Simulation summary

At the PBEsol on r2SCAN geometries level, one impact of a neutral 50 eV Ar atom on bare Si(100), with buckled dimers (p(2×2)) (incident at 75° from the normal, on a line that passes 1.56 Å from Si at the top and 1.55 Å from Si 0.7 Å below the top, slab at 0 K, at the moment of the greatest force on the projectile) (remark: not checked against measurements; one trajectory, not a mean) shows a potential energy U, with U = 0 for the slab at rest and the projectile infinitely far away of 3.82 eV.
At the r2SCAN meta-GGA level, one impact of a neutral 8 eV He atom on bare (100) face of W (incident along the normal, on a line that passes 1.63 Å from W at the top and 1.06 Å from W 1.5 Å below the top, slab at 0 K, at the moment of the greatest force on the projectile) (remark: not checked against measurements; one trajectory, not a mean) shows a potential energy U, with U = 0 for the slab at rest and the projectile infinitely far away of 6.80 eV.
According to RPBE on r2SCAN geometries, one impact of a neutral 4 eV Xe atom on bare Pt(111) (incident at 45° from the normal, on a line that passes 1.30 Å from Pt at the top and 0.93 Å from Pt at the top, slab at 0 K, at the moment of the greatest force on the projectile) (remark: not checked against measurements; one trajectory, not a mean) has a potential energy U, with U = 0 for the slab at rest and the projectile infinitely far away of 2.51 eV.